First-principles data

The $\mathrm{P_{Se}}$ defect (next to 3 Pd) in a sheet of Pd1 Se3 Sn1 (1 out of 12) was studied in GGA-PBEsol, where its substitution energy E$_{sub}$ equals 0.34 eV. Hf substituting for La (site 3 of 5) in La12In3Ga (P4/mmm) (1 in 24) was studied in r²SCAN, where its substitution energy E$_{sub}$ equals 0.96 eV. Within GGA-PBEsol, Ge substituting for Bi (8-fold site) in CuHf2Bi3 (P-4m2) (1 in 12) is found to have a substitution energy E$_{sub}$ of -0.10 eV. Within r²SCAN+D3(BJ), the $\mathrm{Cd_{As}}$ defect (6-fold site) in As2 S1 Se2 (C2/m) (1 out of 12) is found to have a substitution energy E$_{sub}$ of -0.63 eV. The $\mathrm{Cd_{In}}$ defect in ordered In$_{0.25}$Al$_{0.75}$N (Cmmm) (1 out of 4) was studied in LAK (remark: doubtful: it includes the strain energy of another functional's geometry), where its substitution energy E$_{sub}$ equals 2.24 eV. The $\mathrm{Sr_{La}}$ defect (site 1 of 2) in La6 Pt1 Se5 (C2/m) (1 out of 18) was studied in PET-OMAD-S (machine-learned potential), where its substitution energy E$_{sub}$ equals 0.05 eV. The $\mathrm{Sn_{Ga}}$ defect (next to 4 As) in Al3 As2 Ga3 P4 (P$\bar{4}$m2) (1 out of 12) was studied in r²SCAN+rVV10, where its substitution energy E$_{sub}$ equals 1.81 eV. Pb substituting for Cu in PtCu3 (Pm-3m) (1 in 24) was studied in rMS-RPBEl (remark: doubtful: it includes the strain energy of another functional's geometry), where its substitution energy E$_{sub}$ equals 0.54 eV. The $\mathrm{Zr_{Ta}}$ defect in Pd2 Ru1 Ta1 (P4/mmm) (1 out of 8) was studied in GGA-PBEsol, where its substitution energy E$_{sub}$ equals -0.71 eV. Sn substituting for Nb in a sheet of PdNb2Te6 (1 in 6) was studied in HSE (remark: doubtful: it includes the strain energy of another functional's geometry), where its substitution energy E$_{sub}$ equals 2.76 eV. Ag substituting for Pd in K2PdF6 (P-3m1) (1 in 6) was studied in r²SCAN+rVV10, where its substitution energy E$_{sub}$ equals 3.09 eV. Within LDA, the $\mathrm{Au_{Zn}}$ defect in Ag2 Sn1 Zn2 (P4/mbm) (1 out of 12) (remark: doubtful: it includes the strain energy of another functional's geometry) is found to have a substitution energy E$_{sub}$ of -0.57 eV.